Calculated properties

[r2SCAN+rVV10] a single Cl adatom on Pt(111) (remark: the program warned about an electronic state): distance to the nearest Pt atom (at its lowest site) = 2.46 Å, height above the clean surface's outermost atom (at its lowest site) = 1.75 Å, Bader charge (at its lowest site) = -0.31 e, magnitude of its Hirshfeld spin moment (at its lowest site) = 0.00 μB